Simulation summary

hybrid DFT (HSE06) predicts that Ba_Zr in monoclinic ZrO2 (P21/c, #14) (in its lowest form at each charge) (remark: not checked against measurements) has a V_rel (q = -2, E_F = VBM) of 19.1 Å³, a ΔV_rel (q = -2, E_F = E_C) of 20.2 Å³, a dE_f/dε_∥ ((001) biaxial strain, tension positive, charge state -2, E_F = E_VBM) of -440 meV/% and a strain sensitivity of the charged-state formation energy at the VBM, q = -2, uniaxial tensile stress along [100], signed per unit tensile strain of -174 meV/%. harmonic transition-state theory on RPBE//rev-vdW-DF2 predicts that the reaction CH3CCH* → CH2CCH* + H* on Mo(321) has a log10 of the rate constant of the forward reaction in s⁻¹ at 200 °C of 8.1, a log10 of the rate constant of the forward reaction in s⁻¹ at 300 °C of 8.9, a log10 of the rate constant of the forward reaction in s⁻¹ at 400 °C of 9.4, a log10 of the reverse rate coefficient in s⁻¹ per surface site at 300 °C, for unit coverages of the reacting species of 8.2 and a log10 of the fraction of gas-phase collisions with the surface that lead to reaction at 300 °C of 0.0. transition-state theory on r²SCAN+rVV10 (no better than guessing on published processes) predicts that the initial uptake of tetrakis(dimethylamido)hafnium after the inhibitor trimethoxy(phenyl)silane (100 Pa; a layer with a one-molecule gap in each cell wherever it stays) on bare W(110) versus amorphous Si3N4 with 4.3 NH2 and 4.3 NH per nm² (precursor at 10 Pa) (remark: this method missed its lab check on sticking probabilities; first steps on ideal surfaces, not a film's selectivity; one patch of a glass that a learned potential made; the slab has a lower form; this approach missed its lab check on selectivity; uptake on W(110) may be too high) has a log10[uptake rate on W(110) / uptake rate on Si3N4] at 150 °C of 0.8, a log10[uptake rate on W(110) / uptake rate on Si3N4] at 250 °C of 2.3 and a log10[uptake rate on W(110) / uptake rate on Si3N4] at 350 °C of 3.5. PBE0-D3(BJ) on r²SCAN+rVV10 geometries predicts that one triplet O2 molecule in Si27C18O45H54 model of porous organosilicate glass (SiCOH) with two methyls for every three silicon atoms (at one cell's lowest site, centred 3.1 Å from the nearest atom of the undisturbed glass, closest contact O to H 2.83 Å) (remark: not checked against measurements; the glass is a bond-switching model; the search can miss sites where the gas takes an electron or reacts) has an E_sol (vs. free gas, < 0 if bound) of -0.18 eV. hybrid DFT (HSE06) predicts that a H_i-Mg_Al pair in Al1 N1 (in its lowest form at each charge) (remark: not checked against measurements) has a lowest principal value of the force dipole tensor at defect charge q = 0 (positive when it dilates the crystal) of 6.7 eV, an intermediate eigenvalue of the elastic dipole tensor in charge state 0 (positive for lattice expansion) of 9.2 eV and a maximum eigenvalue of the elastic dipole tensor P_ij for q = 0 (positive = expansive) of 10.7 eV. r²SCAN ΔSCF on r²SCAN+rVV10 geometries predicts that a Si atom (in a molecule with no bond to the surface; bonded to 3 O and C) of intact adsorbed SiPh(OMe)3 on amorphous SiO2 with 4.1 OH groups/nm² (coverage 0.69 per nm²) (remark: its lab check passed, but had no case like this; one small patch, and a learned potential made the glass; the surface is metastable, as it has a lower form) has a Si 2p3/2 binding energy (referenced to the vacuum level of the adsorbate-free surface, calibrated to one measured line) of 107.52 eV, a ΔE_B(Si 2p3/2) relative to the substrate line of -1.34 eV, an initial-state contribution to the Si 2p3/2 core-level shift relative to the substrate peak of -1.17 eV and a relaxation contribution to the Si 2p3/2 chemical shift with respect to the substrate peak of -0.17 eV. DFT (r2SCAN) predicts that interstitial In in a-Si:H with 10 at.% H (charge +3, mean over cells' lowest sites) (remark: a learned potential made the glass; charge or spin leaves the guest in some cells) has a M_tot of 0 μB. DFT (r2SCAN) gives an N dangling bond (backed by two Si and one Ga) near the interface of Si3N4 on the polar faces of Al0.25Ga0.75N (1.1 Å into the amorphous Si3N4 from interface 1, the metal face, (0001), of Al0.25Ga0.75N against Si3N4, total charge 0, reaction: N• + H2 → N-H + H) (remark: one path at one site in one model; the released atom ends up bonded, not free; more than one step, with one saddle converged; not checked against measurements) a forward barrier height of 0.18 eV and a reverse energy barrier of 1.88 eV. LAK on r²SCAN geometries predicts that a Zn atom (with a share of the trapped electrons; neighbours O at 1.95 and 2.00 Å; nearest metal Zn at 2.42 Å; 1.94 Å from the defect) at an O vacancy holding one H (charge -1; as H on metal; the missing O was bonded to 4 Zn; nearest metals Zn at 1.8 Å, Zn at 1.9 Å, Zn at 2.2 Å, Zn at 2.8 Å and Zn at 3.4 Å) in amorphous In-Zn oxide (In:Zn = 1:5) (remark: such values missed their lab check; a learned potential made the glass; it may ionize in a larger cell; metals trap two of the electrons, and in HSE06 such forms are almost never as stable as charge +1) has a C_Q(⁶⁷Zn) of 39.8 MHz and a quadrupole asymmetry parameter η of 0.40. PBE0-D3(BJ)//ωB97X-D3(BJ) gives the gas-phase dissociative ionization e⁻ + HfMe2 → HfMe + CH3⁺ + 2 e⁻ (remark: not checked against measurements; the spin-orbit correction may lower a closed shell slightly too much) an E_th (thermochemical, 0 K) of 13.05 eV. HISS gives W_i in 4H-SiC (net spin 0 μB at charge +4 and 1 μB at charge +3) (remark: an unsure charge correction; such barriers missed their lab check, and real ones can be far lower) a classical barrier for hole capture at charge state +3 (configuration-coordinate diagram) of 0.02 eV and an activation barrier for capture of a hole at charge +3, Marcus model of 0.03 eV. hybrid DFT (HSE06) predicts that a vanadium substitutional on Ga in Ga1 In1 O4 Zn1 (P2/m, #10) (with its cations ordered, net spin 0 μB at charge +2 and 1 μB at charge +1) has a ΔQ (+2/+1) of 2.52 amu^½ Å and a maximum atomic displacement between charge states +2 and +1 of 0.14 Å.